First-principles data

When InAlO3 (P63/mmc) is calculated with PET-MAD-S 1.6 (machine-learned potential), the atomic volume is 10.9 A^3/atom.
When MoSTe (R3m) (-0.8% biaxial strain in the (0001) plane) is calculated with rev-vdW-DF2, the atomic volume is 21.0 A^3/atom.